Calculated properties

Crystal & Symmetry & Theory & Result \\
\hline
tetragonal intermetallic NbCuAl & I4mm & r²SCAN & σ_abs/V for a small spherical nanoparticle in water at λ = 400–700 nm 11 μm²/μm³; σ_abs/V for a small spherical nanoparticle in water at λ = 700–1350 nm 4.5 μm²/μm³ \\
triclinic silver niobium sulfide Ag7NbS6 & P1 & r²SCAN & splitting of the top two valence bands 0.25 eV \\
orthorhombic sodium mercury telluride Na2HgTe2 & Ibam & r²SCAN + spin-orbit coupling & valence-band split-off energy 0.77 eV; spin-splitting energy ΔE (VB) 0.00 meV; coefficient α of the SOC-induced valence-band spin splitting 0.00 eV Å; spin-orbit-induced spin splitting in the conduction band 0.00 meV; spin-splitting strength α in the conduction band 0.00 eV Å \\
Sr3Nb4O12 & Im-3 & r²SCAN & unscreened free-carrier plasma energy ħω_p 3.68 eV; lowest plasmon energy 1.83 eV; transparency window width above the plasmon energy 2.37 eV; percentage of solar radiation absorbed by an opaque slab 52 %; visible light transmittance of a 10 nm film 98 %; mean imaginary part of the interband dielectric function from 800 to 2500 nm 0.87 \\
orthorhombic scandium silver carbide Sc3AgC & Imma & r²SCAN & mean imaginary part of the interband dielectric function from 800 to 2500 nm 18 \\
ScTiS & P4/nmm & r²SCAN & log-log slope of magnetic moment versus volume 1.35; bulk modulus (K) 101 GPa \\
tetragonal intermetallic HfCu4Zn4 & I4/mmm & r²SCAN & NN Cu–Cu separation 2.53 Å; shortest Cu–Zn distance 2.64 Å; shortest Hf–Cu distance 2.70 Å \\
orthorhombic As2P2Zr7 & Imm2 & r²SCAN & imaginary dielectric function ε2 (interband only) at 0.5 eV 63; imaginary dielectric function ε2 (interband only) at 0.75 eV 46; imaginary dielectric function ε2 (interband only) at 1 eV 30; imaginary dielectric function ε2 (interband only) at 1.25 eV 25; imaginary dielectric function ε2 (interband only) at 1.5 eV 24; imaginary dielectric function ε2 (interband only) at 2 eV 16 \\
Ra4PbSe5 & I4 & r²SCAN+rVV10 & 6s orbital population per Pb atom (occupied states) 1.9; occupied Pb 6s band center relative to the valence band maximum -6.69 eV; 6p orbital population per Pb atom (occupied states) 1.7; 4p orbital population per Se atom (occupied states) 5.3; occupied Se 4p band center relative to the valence band maximum -0.85 eV \\
tetragonal lanthanum bismuth antimonide La5Bi4Sb & I4/m & r²SCAN+rVV10 & σ_abs/V for a small spherical nanoparticle in water at λ = 400–700 nm 11 μm²/μm³; σ_abs/V for a small spherical nanoparticle in water at λ = 700–1350 nm 4.7 μm²/μm³ \\
monoclinic IInTe & P2_1/c & r²SCAN+rVV10 & hole effective mass at 16° from the a axis 0.62 m₀; effective mass of holes in the b direction 1.4 m₀; effective mass of holes at 16° to the ab-plane normal 2.6 m₀ \\
trigonal strontium magnesium copper germanide SrMgCu2Ge2 & P-3m1 & r²SCAN & density of states at the Fermi energy 0.40 per eV per atom \\